Crystal & Space group & Case & Method & Remark & Result \\
\hline
Ti vacancy in a stack of amorphous HfO2 between Ti3AlC(001) electrodes & - & in the outermost electrode layer at interface 1, site coordinated by 4 Al, 1 C and 1 O, areal density 7.2×10¹³ cm⁻² & DFT-r2SCAN & one site in one model; includes a wider rearrangement of the stack; far spins add noise; not checked against measurements & formation energy at the electrode's Fermi level (against hcp Ti) 2.75 eV \\
amorphous HfO$_2$ surface bearing 6.7 OH groups per nm² & - & methanesulfonic acid adsorbed, 10 Pa gas pressure, 1.19 nm² cell & transition-state theory on r²SCAN+rVV10 & not checked against measurements; one patch of a glass that a learned potential made & log10(equilibrium coverage) of the molecularly adsorbed species at 250 °C, as a fraction of sites and with reactions neglected -2.4 \\
alpha-cristobalite SiO$_2$ (101) surface carrying 4.9 × 10¹⁴ single silanols/cm² & - & band of the antisymmetric N-C stretch of CH3 bonded to N (mixed with the rock of CH3 bonded to N; bend of OH bonded to Si; the lower in wavenumber of 2 such; one mode per cell) at the reacting site before the step O-Hf(C5H5)(NMe2)2* → O-HfH(C5H5)(NMe2)* + MeN=CH2 (earlier: HfCp(NMe2)3 binds at O-H and loses NMe2 as HNMe2), lateral cell size 1.6 nm² & r²SCAN+rVV10 & - & average length of the bonds undergoing the stretching vibration 1.462 angstrom; bond-parallel Cartesian force constant k$_∥$ between the two bonded atoms 19.1 eV/Å²; band composition (share of the assigned motion) 34 % \\
β-Si$_3$N$_4$ & P6$_3$/m & As substitutional on Si, net spin moment: 1 μB for charge -4, 0 μB for charge -5 & DFT-r2SCAN & it has rearranged away from the named sites; one charge is never the lowest (negative U); an unsure charge correction; this method missed its lab check & transition level ε(5−/4−) measured from the VBM 4.80 eV; transition level ε(5−/4−) measured down from the CBM 0.19 eV \\
Co/Si-terminated CoSi(100) with one Si atom in the outermost plane replaced by Zn & - & - & rev-vdW-DF2 & - & Zn z-coordinate relative to the top atoms of the clean slab (positive towards vacuum) 0.22 angstrom; Zn displacement from the ideal lattice site 0.22 angstrom; nearest-neighbor Zn–Co distance 2.46 angstrom; nearest-neighbor Zn–Si distance 2.66 angstrom; Bader effective charge of Zn 0.19 e; greatest distance moved by a host atom 0.12 angstrom \\
NiSi$_2$(111) slab with one As atom substituted at the Ni site 3.8 Å below its Si-terminated surface & - & - & BEEF-vdW on rescaled rev-vdW-DF2 geometries & the same calculation in rev-vdW-DF2 missed its lab check on pure metals & As-for-Ni substitutional energy with μ(As) = E(AsH$_3$, gas) − (3/2)E(H$_2$, gas) and μ(Ni) = E(FM bulk Ni) per atom 3.39 eV \\
gas-phase dissociative electron attachment e⁻ + Si(allyl)H3 → Si(allyl)H2⁻ (rearranged) + H & - & - & r²SCAN-D4//ωB97X-D3(BJ) & not checked against measurements & thermochemical threshold at 0 K 2.41 eV \\
L12 Al3Sc(111) / 3 atomic planes of N-terminated rock-salt TiN(111) / L12 Al3Sc(111) junction & - & stack order bottom-up, domain matching of 1:4:1 surface cells, strains within 2.3%, close-packed directions coincident, electrodes aligned & LAK + Landauer transport & the same calculation in r2SCAN missed its lab check on sharp joins of pure metals; an idealized interface & area-specific resistance 4.73 fΩ m²; average electron reflection coefficient 71.8 %; ballistic Landauer conductance per unit area 0.1518 ×10¹⁵ S/m² \\
initially bare Al(110), after adsorbing 4.4 N per nm² & - & removal of one surface atom as Al(g), 0.90 nm² cell & rev-vdW-DF2//r²SCAN+rVV10 & not checked against measurements; a rebuilt layer, which a real surface needn't reach; an upper bound & lowest removal energy found among the sites, with any ligands supplied by the surface 3.49 eV \\
single gas-phase pair of neutral Mn and Te atoms & - & different orbitals for different spins, lowest state found & scalar-relativistic r²SCAN & - & ⟨S²⟩(R = 0.7 Å) 3.76; ⟨S²⟩(R = 0.8 Å) 0.76; ⟨S²⟩(R = 0.9 Å) 0.75; ⟨S²⟩(R = 1 Å) 3.76; ⟨S²⟩(R = 1.1 Å) 3.76; ⟨S²⟩(R = 1.2 Å) 3.77 \\
a parallel bilayer of SnS2 in AbC BcA stacking & - & sites lettered from the bottom, anions in capitals & DFT (LDA) & not checked against measurements & computed band-gap energy 1.18 eV \\
α-Al2O3 & R-3c & Cu on Al's site, neutral, 2 unpaired electrons, 1e20 defects/cm³, averaged over directions & r²SCAN + T-matrix and Boltzmann transport & this method missed its lab check; leaves out scattering by the defect's spin or reorientation & phonon thermal conductivity at 300 K with the defect's mass mismatch but unchanged force constants 35.3 W/m-K; lattice thermal conductivity κ$_L$ at 300 K including only the force-constant perturbation of the defect 38.5 W/m-K \\
orthorhombic Pt$_5$Ga$_3$ & Cmmm & relaxed using the r2SCAN functional, c the shortest axis and b the longest & r²SCAN + spin-orbit coupling + Boltzmann transport with a constant mean free path & the same calculation in r2SCAN missed its lab check; the lattice has imaginary phonons at 295 K in one or more functionals; so anisotropic that a polycrystal's value can lie far from the mean & 1/(e·abs(mean R$_H$)) at 295 K 2.17 ×10²² cm⁻³; μ$_H$/λ at 295 K (mean free path λ in nm) 1.95 cm2/V·s \\
cubic In$_2$O$_3$ & - & defect pair of a N substitutional on O and the F interstitial, charge -1, spin 1/2, about C1 symmetry, nucleus: N with 3 In at 2.13 to 2.19 Å, part of the defect and with the most spin & DFT-HSE06 & a lower, rearranged state exists & ¹⁴N HFC principal value A$_{ii}$ (lowest in magnitude) -13.4 MHz; nitrogen-14 hyperfine interaction tensor eigenvalue with the middle absolute value -13.7 MHz; A(¹⁴N) principal value (largest in magnitude) 97.2 MHz; part of the ¹⁴N hyperfine constant a$_{iso}$ due to core-electron spin polarization -38.4 MHz \\
bare NiAl(110) & - & surface Ni atom (bonded to H, 6 Al and 4 Ni; level with the adsorbate-free surface's top heavy atom) beside intact adsorbed SiHMe3, coverage 1.08 per nm² & r²SCAN ΔSCF on r²SCAN+rVV10 geometries & its lab check passed, but had no case like this & Ni 2p3/2 binding energy (referenced to the Fermi level, calibrated to one measured line) 852.68 eV; ΔBE(Ni 2p3/2) vs. the substrate peak -0.19 eV; Ni 2p3/2 core-level shift excluding final-state screening, relative to the same line of the substrate -0.07 eV; screening component of the substrate-referenced nickel 2p3/2 binding-energy shift -0.12 eV \\
GaF$_3$(01-12) carrying one additional GaF$_3$ formula unit & - & reaction Ga* + 3 F* + 2 Al(CH3)3(g) → GaF(CH3)2(g) + 2 AlF(CH3)2(g) at the added Ga atom (originally bonded to 6 F), lateral cell area of 2.01 nm² & HSE06-D3(BJ)//r²SCAN+rVV10 & r2SCAN+rVV10 missed its lab check on which materials etch & overall reaction energy per atom removed -0.18 eV \\